DFT results

| Formula | Space group | Functional | Remark | Alloy formation enthalpy from the R-3m parent compounds YSeF and YTeF [meV/atom] |
|---|---|---|---|---|
| Y₄Te₃SeF₄ | Cm, monoclinic | HSE06 | doubtful: it includes the strain energy of another functional's geometry | 6.497 |